DFT results

Sc4MgCu2Ag (R-3m) by r2SCAN meta-GGA -> interband part of Im ε(ω) at a photon energy of 3 eV 9.0, interband part of Im ε(ω) at a photon energy of 5 eV 8.0
C18H12N2O4 (P-1) by r2SCAN+rVV10 -> E(VB) − E(VB−1) 0.17 eV